According to r2SCAN with HSE06 band edges, a silicon antisite on the beryllium site (SiBe) in As4 Be1 Si2 Zn1 (I4̄) (in the growth regime where the defect forms most readily) (remark: further charges may be stable) has a formation energy with Fermi level in mid gap of 1.46 eV.

At the r2SCAN with HSE06 band edges level, an indium antisite on the sulfur site (InS) in orthorhombic AgInS₂ (4a position (0.09, 0.13, 0.38), optimal growth conditions for forming this defect) (remark: further charges may be stable) shows a formation energy with Fermi level in mid gap of 2.45 eV.